Calculated properties

Compound, Symmetry, Case, Functional, Remark, Defect formation energy [eV]
PdTiZr, P4/mmm, "neutral V_Ti defect, 54-atom supercell, referenced to the pure elements", DFT (LDA), doubtful: it includes the strain energy of another functional's geometry, 3.1
Hg7Se2Te5, Cm, "neutral V_Se defect (site 1 of 2), 42-atom supercell, referenced to the pure elements", DFT (LDA), doubtful: it includes the strain energy of another functional's geometry, 3.0
ZrPS, C2/m, "neutral Zr_i defect, 30-atom supercell, referenced to the pure elements", DFT-PBEsol, -, 1.2
CuFeO3, R-3, "neutral Fe_i defect, 40-atom supercell, referenced to the pure elements", DFT-r2SCAN, not the ground state, 0.1
silver tetrachloroaurate, -, "neutral V_Cl defect (2-fold site) in a sheet, 36-atom supercell, referenced to the pure elements", r2SCAN+D3(BJ)-ATM, doubtful: it includes the strain energy of another functional's geometry, 1.7
Pd4FeTi, Cmmm, "neutral Pd_Fe defect, 36-atom supercell, referenced to the pure elements", DFT-HSE06, doubtful: it includes the strain energy of another functional's geometry, -0.4
CsMnCrF6, P312, "neutral Cr interstitial, 27-atom cell, from the pure elements", DFT-PBEsol, -, 3.4
WMoRu4Ir2, Amm2, "neutral Ru-on-Ir antisite, 32-atom cell, from the pure elements", rev-vdW-DF2, doubtful: it includes the strain energy of another functional's geometry, 0.5
RuMoNb2, Fm-3m, "neutral N_i defect, 32-atom supercell, referenced to the pure elements", DFT-HSE06, doubtful: it includes the strain energy of another functional's geometry, -0.2
Pd4La3Ca3, C2, "neutral V_La defect (site 1 of 2), 30-atom supercell, referenced to the pure elements", DFT-HSE06, doubtful: it includes the strain energy of another functional's geometry, 2.3
Pd4SrSi, Pmma, "neutral V_Sr defect, 24-atom supercell, referenced to the pure elements", DFT-r2SCAN, -, 3.8
Pd5PtAs, P4/mmm, "neutral As_Pd defect (12-fold site), 28-atom supercell, referenced to the pure elements", SCAN+rVV10, doubtful: it includes the strain energy of another functional's geometry, -0.1
Al2GaFe5, I4/mmm, "neutral V_Fe defect (next to 8 Fe), 32-atom supercell, referenced to the pure elements", BEEF-vdW, doubtful: it includes the strain energy of another functional's geometry, 1.4
MgZrGa2, P4/mmm, "neutral N interstitial, 32-atom cell, from the pure elements", DFT-PBEsol, -, -0.4
Nb4Hf2CN5, P3m1, "neutral V_Nb defect (site 1 of 4), 48-atom supercell, referenced to the pure elements", r2SCAN+SOC, doubtful: it includes the strain energy of another functional's geometry, 4.2
Mg2PbSnSe4, Pmm2, "neutral Sn-on-Mg antisite (site 1 of 2), 32-atom cell, from the pure elements", DFT-HSE06, -, 2.0
Ag7Au, Fm-3m, "neutral V_Au defect, 32-site supercell, μ_Au at the Au-rich limit", DFT-r2SCAN, -, 1.2
Ni6FeGe, P4/mmm, "neutral Ni_Ge defect, 32-atom supercell, referenced to the pure elements", DFT-r2SCAN, -, 1.0
BaSrZn2, P4/mmm, "neutral H interstitial, 32-atom cell, from the pure elements", DFT-HSE06, doubtful: it includes the strain energy of another functional's geometry, -0.3
PtSnO4, P2/m, "neutral V_O defect (next to 2 Pt and 1 Sn), 24-atom supercell, referenced to the pure elements", DFT-PBEsol, -, 2.9
InIr2Ti, P4/mmm, "neutral V_Ti defect, 32-atom supercell, referenced to the pure elements", DFT-PBEsol, -, 3.7
Zn7MgO8, C2/m, "neutral V_O defect (site 2 of 4), 48-atom supercell, referenced to the pure elements", DFT-r2SCAN, -, 4.9
VMo3S5Se3, P3m1, "neutral v_S defect (site 2 of 5), 36-atom supercell, referenced to the pure elements", HSE06+D3(BJ), doubtful: it includes the strain energy of another functional's geometry, 4.0
Sn2AlY, P4/mmm, "neutral Al_i defect, 32-atom supercell, referenced to the pure elements", DFT-HSE06, doubtful: it includes the strain energy of another functional's geometry, 1.4